[B2GP-PLYP-D3(BJ)//ωB97X-D3(BJ)] reaction Sn(SiCl3)Cl3(g) → SnCl3(g) + SiCl3(g) (remark: not checked against measurements): bond dissociation energy D_0 = 2.66 eV
[rev-vdW-DF2//r²SCAN+rVV10] W(CO)6 on the Si(100)-(2×1):H surface, one H on every dimer atom, molecular adsorption, coverage 0.85 nm⁻² (remark: not checked against measurements): Ead (negative values indicate attraction to the surface) = -0.37 eV
[r²SCAN+rVV10] a-Si3N4 with 4.3 NH2/nm² and 4.3 NH/nm², reaction toluidine → C7H8N* + H* (by N-H scission, opening one of the surface's Si-N bonds; toluidine = p-toluidine), 1.16 nm² surface unit cell (remark: one patch of a glass that a learned potential made; the slab has a lower form): H–N separation at the saddle point for the bond that forms = 2.03 Å, N–Si separation at the saddle point for the bond that forms = 1.96 Å, N–H separation at the saddle point for the bond that breaks = 1.03 Å, N–Si separation at the saddle point for the bond that breaks = 2.64 Å, minimum possible magnitude of the transition state's imaginary frequency = 106 cm⁻¹, zero-point correction to the activation energy measured from the separated reactants = 0.06 eV
[CCSD(T)//ωB97X-D3(BJ)] gaseous GaMeEt, name: ethyl(methyl)gallium (remark: not checked against measurements): vertical ionization energy = 6.88 eV, adiabatic ionization energy = 5.89 eV, E(neutral) − E(anion) with both at the neutral equilibrium geometry = 0.71 eV, EA_ad = 1.08 eV, anion vertical electron detachment energy (VEDE) = 1.35 eV
[B2GP-PLYP-D3(BJ)//ωB97X-D3(BJ)] gaseous Os(OH)⁻, quintet, anion of: hydroxoosmium: ΔE_elec(triplet − quintet) = 0.45 eV
[r²SCAN+rVV10] clean (100)-oriented TiN surface, acetic acid adsorbed, 1.16 nm² surface unit cell (remark: not checked against measurements; its electronic state is in doubt): adsorption energy for molecular (undissociated) adsorption, negative if favourable = -1.21 eV
[HSE06] Si4O5N2 on Si(001), Si atom (bonded to 2 O at 1.60 to 1.61 Å and 2 N at 1.73 to 1.86 Å; 2.2 Å from the defect's centre; 2.0 Å into the amorphous Si4O5N2 from the interface) at interstitial H (charge +1; at the interface) in a stack (remark: one small model of the interface): IAO atomic charge of silicon in the electronic ground state = 1.68 e
[PBEsol on rescaled r²SCAN geometries] TaAs in I4_1md, freestanding 0.45-nm-thick (112)-oriented thin film, 4 atomic layers thick, inequivalent surfaces, Ta termination on top, current in the [11-1] direction at 300 K (remark: not checked against measurements; gapped, so only thermal carriers conduct and the value is very unsure): G_ball/W = 0.199 G₀/nm, G_ballistic/A = 0.0345 ×10¹⁵ S/m², specific ballistic conductance (G/A) divided by its bulk value = 1.38, relative conductivity σ/σ_bulk (constant-τ approximation, same τ for both) = 0.877
[rev-vdW-DF2] bare Ru(0001) surface, ordered monolayer of the phosphonic acid C8H19O3P (R-PO(OH)2 → RPO3H* + ½ H2, R = octyl), molecules packed at 4.54 per nm², 2 to a cell (remark: this kind of calculation missed its lab check; such tilts were far too large): average tail tilt angle from the surface normal = 39.5 deg
[HSE06 on r²SCAN geometries] LiNbO3 in R3c, LiNbO3-type structure, in biaxial tension in (0001), equal strains in the plane, free along its normal (remark: past the first instability in r2SCAN; on a coarse k-mesh that may miss the band edges): band gap at the r2SCAN maximum stress = 4.61 eV
[r2SCAN] CeO2 in Fm-3m, cleavage on the (111) plane, fluorite-type structure (remark: this method missed its lab check; leaves out plastic flow and lattice trapping): Griffith critical stress intensity factor K_Ic = 0.61 MPa m^0.5
[r2SCAN] amorphous InGaZnO4 of low density (5.53 g/cm³), Ga atom (bonded to 4 O; 3.93 Å from the defect) at interstitial H (charge +1; as a hydroxyl; nearest metals Zn at 2.4 Å, Ga at 2.6 Å, Ga at 2.6 Å, In at 3.1 Å and Zn at 3.2 Å) (remark: such values missed their lab check; a learned potential made the glass): ⁷¹Ga C_Q = -16.2 MHz, quadrupolar asymmetry = 0.44
[DD-PBE0] interstitial H in amorphous In-Ga oxide (In:Ga = 1:2) (remark: a learned potential made the glass; not checked against measurements): σ(Em,min) over sites, proton hop to another O, q = +1 = 0.36 eV
[r²SCAN+rVV10//rev-vdW-DF2] CH2C* → CH2* + C* on the Si/Ti-terminated C54-TiSi2(131) surface (a < b < c) (remark: the same calculation in rev-vdW-DF2 missed its lab check): transition-state energy relative to the adsorbed reactant = 1.71 eV
[HSE06 on r²SCAN geometries] GaP in F-43m, (111) ISF, εxx = εyy = −2%, with x and y in the plane: potential energy offset for electrons across the fault, cation-face side minus anion-face side = -0.010 eV
[LAK on r²SCAN geometries] a-In2O3, O atom (bonded to 4 In; 2.69 Å from the defect) at an O vacancy (charge +2; the missing O was bonded to 4 In; nearest metals In at 2.2 Å, In at 2.4 Å, In at 2.4 Å, In at 2.7 Å and In at 4.0 Å) (remark: such values missed their lab check; a learned potential made the glass): electric quadrupole coupling constant C_Q of the O-17 nucleus = 3.36 MHz